With r²SCAN, we obtain for a (100)-oriented K<sub>2</sub>CN<sub>2</sub> surface (No. 12) (film thickness 5.4 Å) a surface energy of 0.3 J m-2.

With WC, we obtain for a (010)-oriented Ba<sub>4</sub>TeI<sub>4</sub> surface (No. 12) (film thickness 4.9 Å) (remark: doubtful: it includes the strain energy of another functional's geometry) a surface energy of 0.3 J m-2.

Calculations on a (010)-oriented CaAu<sub>3</sub>Sn<sub>3</sub> surface (No. 11) (film thickness 9.4 Å) with r2SCAN+SOC (remark: doubtful: it includes the strain energy of another functional's geometry) yield a surface energy of 0.6 J m-2.

Calculations on a (0001)-oriented Ru<sub>4</sub>Rh<sub>3</sub> surface (No. 176) (film thickness 4.3 Å) with HSE06 (remark: doubtful: it includes the strain energy of another functional's geometry) yield a surface energy of 2.5 J m-2.

Calculations on a (110)-oriented LaTa<sub>2</sub>Ru<sub>3</sub> surface (No. 123) (film thickness 8.9 Å) with HSEsol+SOC (remark: doubtful: it includes the strain energy of another functional's geometry) yield a surface energy of 2.4 J m-2.

Calculations on a (001)-oriented IrRh<sub>8</sub> surface (No. 139) (film thickness 5.7 Å) with HSE06 (remark: doubtful: it includes the strain energy of another functional's geometry) yield a surface energy of 2.7 J m-2.

With HSE06, we obtain for the (001) surface of BaWO4 (P21/m) (21.8 Å film) a surface energy of 0.4 J m-2.

Calculations on a (11-20)-oriented In<sub>4</sub>AlN<sub>3</sub>P<sub>2</sub> surface (No. 160) (film thickness 3.7 Å) with PBEsol yield a surface energy of 0.4 J m-2.

With optB88-vdW, we obtain for the (101) surface of PdCo2Ge2 (P4/mbm) (8.8 Å film) (remark: doubtful: it includes the strain energy of another functional's geometry) a surface energy of 1.6 J m-2.

Calculations on a (100)-oriented CaMgGa<sub>3</sub> surface (No. 119) (film thickness 4.2 Å) with AM05 (remark: doubtful: it includes the strain energy of another functional's geometry) yield a surface energy of 0.9 J m-2.

With HSE06, we obtain for a (11-20)-oriented NaAg<sub>2</sub>TlSe<sub>2</sub> surface (No. 164) (film thickness 6.7 Å) a surface energy of 0.4 J m-2.

With HSE06, we obtain for a (10-11)-oriented Rh<sub>2</sub>AgSn<sub>4</sub> surface (No. 166) (film thickness 3.6 Å) (remark: doubtful: it includes the strain energy of another functional's geometry) a surface energy of 0.9 J m-2.